Calculated properties

a hexagonal Zn3Ir2NiLa3(0001) slab [No. 189] (top layer Ir2Zn3, then La3Ni) was studied in DFT-r2SCAN, where its work function equals 4.30 eV. Within DFT-r2SCAN, a trigonal GaBiTeO6(10-10) slab [No. 149] (top layer Ga, then 2 O, from the bulk band edges) is found to have an electron affinity of 3.85 eV. Within r2SCAN with HSE06 band edges, a missing iridium atom (v(Ir)) in cubic AlIrTiMg [No. 216] (at the defect's most favorable μ limit) is found to have a formation energy with Fermi level at valence band top (charge -3) of 7.26 eV. A missing aluminum atom (v(Al)) in orthorhombic AlSr3As3 [No. 64] was studied in r2SCAN+rVV10 with HSE06 band edges (remark: further charges may be stable), where its zero phonon line (electron capture at charge -2) equals 0.81 eV, its relaxation energy (electron capture at charge -2) equals 0.14 eV, its emission peak if radiative (electron capture at charge -2) equals 0.66 eV and its emission width at 300 K (electron capture at charge -2) equals 0.20 eV. Within DFT-r2SCAN, a tetragonal AlZrHf2(101) slab [No. 123] (top layer a half layer of HfAl, then HfZr) is found to have a tensile surface stress averaged over directions of 2.0 N/m. A native oxygen interstitial (O(i)) in tetragonal AgCsO [No. 139] (at the defect's most favorable μ limit) was studied in r2SCAN+rVV10 with HSE06 band edges (remark: further charges may be stable), where its formation energy with Fermi level at valence band top (charge 0) equals 1.75 eV, its formation energy with Fermi level at valence band top (charge -1) equals 2.85 eV and its formation energy with Fermi level at valence band top (charge -2) equals 5.25 eV. Within DD-RSH-CAM, Li on Hg's site in HgZn2Te3 [Cc] is found to have a transition level above valence band (0/-1) of 0.03 eV and a transition level below conduction band (0/-1) of 1.76 eV. a double perovskite OsInCa2O6(001) slab (top layer O, then 2 Ca, from the bulk band edges) was studied in DFT-r2SCAN, where its ionization energy equals 3.45 eV. Within r2SCAN with HSE06 band edges, Sc on Zn's site in ZnSc2S4 [Fd-3m] (in the growth that favours it most) is found to have a formation energy with Fermi level in mid gap of -0.40 eV. Within r2SCAN+rVV10, trigonal Sn2As2Te5 [No. 164] is found to have a layer electron affinity of 4.32 eV, a layer thickness between outermost nuclei of 14.35 Å, a layer strain when freed of -0.7 %, a layer spacing in the crystal of 17.03 Å and a shortest contact between layers of 3.69 Å. Within DFT-r2SCAN, a self-trapped hole in SrZrF6 [Cmme] is found to have a trapping energy of 1.87 eV, a level above valence band of 4.91 eV and a distortion energy of 3.04 eV. a spinel Sc2MnSe4(110) slab (top layer a half layer of Sc, then Se, from the bulk band edges) was studied in DFT-r2SCAN, where its ionization energy equals 5.61 eV. a pyrite-type ZnSe2(100) slab (top layer Se, then Zn, from the bulk band edges) was studied in DFT-HSE06, where its electron affinity equals 3.72 eV. An indium–fluorine defect pair (In(Hf)–F(i)) in monoclinic HfO2 [No. 14] was studied in DFT-HSE06 (remark: In_Hf–F_i(0) can rearrange into a lower defect; the host may rearrange around In_Hf–F_i(0); In_Hf–F_i can rearrange into a lower defect; the host may rearrange around In_Hf(+1); F_i(+1) can rearrange into a lower defect; F_i can rearrange into a lower defect), where its binding energy (positive if they attract) (Fermi level at the host's own trapped hole's level) equals 1.10 eV. Within r2SCAN+rVV10, Hg3(BO3)2 [R-3c] is found to have a calculated layer band gap of 4.16 eV, a calculated layer least direct gap of 4.18 eV and a calculated layer band gap with spin-orbit coupling of 4.16 eV. Within DFT-r2SCAN, a brannerite-type V2CuO6(111) slab [No. 12] (top layer O, then 2 O) is found to have a surface energy of 0.48 J/m2.